Calculated properties

| compound | space group | case | observed | method | remark | result |
|---|---|---|---|---|---|---|
| AuRbSeS₂ | C2/c | - | - | r2SCAN+D3(BJ)-ATM | - | hole mass (harmonic mean over directions) 1.355 m_e |
| α-cristobalite gallium phosphate | - | - | GaPO4 (quartz type, P3121): refractive index 1.603 (at 589 nm) | HSE06+BSE | - | binding energy of the lowest direct exciton 1.143 eV; refractive index at 589 nm with excitons 1.642 |
| ZrNiSn (zirconium nickel tin) | P6₃mc | - | ZrNiSn (MgAgAs type, F-43m): density 7.81 g/cm³ (X-ray density, X-ray powder diffraction) | DFT (r2SCAN) | - | density 8.046 g/cm³; mean distance to the nearest neighbour 2.631 Å; lattice constant a 4.310 Å; lattice constant c 6.893 Å; mean distance from the Ni site to its 7 nearest neighbours 2.645 Å |
| ZnBa₂F₆ | P-3m1 | - | - | WC | doubtful | hole mass (harmonic mean over directions) 3.169 m_e |
| ordered MoS₀.₅Te₁.₅ | P-3m1 | - | - | r2SCAN+rVV10 | - | lattice constant a 3.444 Å; lattice constant c 27.58 Å; density 7.112 g/cm³; mean distance to the nearest neighbour 2.623 Å; shortest distance from S to its first shell of neighbours 2.455 Å; longest distance from S to its first shell of neighbours 2.455 Å |
| NaLuS2 | R-3m | +1.5% biaxial strain in the (0001) plane | - | rev-vdW-DF2 | - | theoretical band gap 2.39 eV |
| In₂AuSrGe | I4mm | - | - | optB88-vdW | - | density of states within about 0.2 eV of the Fermi level 0.267 states/eV per atom |
| ordered CsSbS₀.₅TeSe₀.₅ | P1 | - | - | PET-OMAD-S (machine-learned potential) | - | bulk modulus 10 GPa |
| Ru₂YSb₂ | I4/mmm | - | - | hybrid DFT (HSE06) | - | volume 20.6 Å³/atom |
| AlLu₃ | Pm-3m | - | - | DFT (LDA) | - | energy of formation -0.22 eV/atom |
| B₆AsP₃Sb₂ | P1 | - | - | PET-MAD-S 1.6+D3(BJ) (machine-learned potential) | - | volume 13.7 Å³/atom |
| Ti₂ZrB₂ | I4/mmm | - | - | TM | - | density of states within about 0.2 eV of the Fermi level 0.897 states/eV per atom |
| ordered Cs₀.₅Rb₀.₅SrAs | P4mm | - | - | LAK | - | volume 41.2 Å³/atom |
| Pb₃Sn₂Si₃ | Cmm2 | +1% biaxial strain parallel to (001) | - | vdW-DF-cx | - | theoretical band gap 0.00 eV |
| CuPF₆ (copper(I) hexafluorophosphate) | Fm-3m | - | - | optB88-vdW | without LO-TO splitting | top optical phonon 726 cm-1 |
| InNaCs₂H₆ | Fm-3m | at a pressure of 1.5 GPa | - | DFT (PBEsol) | - | static permittivity 9.6 |
| Al6P5As | P-4m2 | - | - | DFT (r2SCAN) | - | lowest optical phonon at the zone centre (negative if imaginary) 83.37 cm⁻¹; mean lattice thermal conductivity at 300 K 54.56 W/(m K); lattice thermal conductivity across the c axis at 300 K 64.26 W/(m K); lattice thermal conductivity along the c axis at 300 K 35.17 W/(m K); mean lattice thermal conductivity at 300 K with a single isotope of each element 54.56 W/(m K) |
| Ag₅Cr | Cmmm | - | - | hybrid DFT (HSE06) | - | theoretical band gap 0.00 eV |
| ordered Hf₀.₂₅Ti₀.₇₅RhAs | P-43m | - | - | hybrid DFT (HSE06) | - | density 8.432 g/cm³; mean distance to the nearest neighbour 2.530 Å; lattice constant a 5.882 Å; mean distance from Ti to its 4 nearest neighbours 2.531 Å; mean distance from Hf to its 4 nearest neighbours 2.597 Å |
| Ru₄CrMn₃ | Im-3m | - | - | AM05 | - | density of states within about 0.2 eV of the Fermi level 0.863 states/eV per atom; spin polarisation near the Fermi level 42.58 %; largest spin moment on one atom 2.918 μB |
| ScTaO2 | R3m | - | - | DFT (PBEsol) | - | resistivity from phonons at 300 K (in the basal plane) 32.59 μΩ cm; resistivity from phonons at 300 K (along c) 211.8 μΩ cm; electron-phonon coupling constant λ 0.518; electrons' mean free path at 300 K 6.121 nm |
| W₂NbC₂N | Amm2 | - | - | hybrid DFT (HSE06) | - | volume 10.4 Å³/atom |
| CoRhBaP₂ | I-4m2 | - | - | DFT (PBEsol) | - | elastic constant C33 130.7 GPa; elastic constant C44 49.45 GPa; Poisson's ratio (Hill average) 0.261; longitudinal speed of sound in a polycrystal 5.052 km/s; transverse speed of sound in a polycrystal 2.873 km/s; elastic Debye temperature 361.9 K |
| ordered Sn₀.₁Si₀.₉ | Imm2 | - | - | DFT (LDA) | - | volume 20.8 Å³/atom |